| Crystal | Space group | Theory | Total magnetic moment per atom [μ_B/atom] |
|---|---|---|---|
| calcium antimonide Ca$_2$Sb | I4/mmm | DFT-r2SCAN | 0.00 |